Within DFT-PBEsol, tungsten incorporated on the molybdenum sublattice (site 3 of 4) in triclinic TaMo4Se10 (space group P1, No. 1) (on 1 of 8 sublattice sites) is found to have a DOS within ~0.4 eV of EF of 0.355 states/eV per atom.

orthorhombic Sr2Au3Ga (space group Pmm2, No. 25) was studied in HSE12, where its DOS within ~0.4 eV of EF equals 0.429 states/eV per atom.

Within DFT-PBEsol, orthorhombic Ti4MoIr3 (space group Fmmm, No. 69) is found to have a DOS within ~0.4 eV of EF of 0.604 states/eV per atom.

Phosphorus incorporated on the sulfur sublattice (site 1 of 5) in trigonal W2V2S5Se3 (space group P3m1, No. 156) (dopant: P, 20%) was studied in rev-vdW-DF2, where its DOS within ~0.4 eV of EF equals 0.381 states/eV per atom, its spin polarization near the Fermi level equals -5.82 %, its net spin magnetisation per cell equals 1.056 Bohr magnetons and its maximum local spin moment equals 0.777 Bohr magnetons.

Within hybrid DFT (HSE06), Mg substituting for Ti in ZrTiSe4 (space group P2/m) (1 in 4) is found to have a DOS within ~0.4 eV of EF of 0.270 states/eV per atom.

Within HSEsol, Mn4LiCo7Si4 (space group Immm) (close pair) is found to have a DOS within ~0.4 eV of EF of 0.229 states/eV per atom, a spin polarization near the Fermi level of 28.76 %, a net spin magnetisation per cell of 42.27 Bohr magnetons and a maximum local spin moment of 3.640 Bohr magnetons.

Within vdW-DF2, hafnium incorporated on the vanadium sublattice in A15 V3Pt (space group Pm-3n, No. 223) (dopant: Hf, 16.7%) is found to have a DOS within ~0.4 eV of EF of 1.319 states/eV per atom.

monoclinic PdPtSn (space group P2_1/m, No. 11) was studied in DFT (LDA), where its DOS within ~0.4 eV of EF equals 0.272 states/eV per atom.

Within r2SCAN+D3(BJ)-ATM+SOC, a neutral Sb vacancy in YCu2Sb2S2O4 (space group I4/mmm) (44-atom cell) is found to have a DOS within ~0.4 eV of EF of 0.354 states/eV per atom.

Palladium incorporated on the silicon sublattice in B20 NiSi (space group P2_13, No. 198) (on 1 of 16 sublattice sites) was studied in r2SCAN+rVV10, where its DOS within ~0.4 eV of EF equals 0.292 states/eV per atom.

Within DFT (LDA), hexagonal Ti6Sn2Pt (space group P-62m, No. 189) is found to have a DOS within ~0.4 eV of EF of 1.101 states/eV per atom.

Within hybrid DFT (HSE06), a neutral native gold interstitial in tetragonal Sr2MgAu4Si3 (space group P-4m2, No. 115) (40-atom supercell) is found to have a DOS within ~0.4 eV of EF of 0.302 states/eV per atom.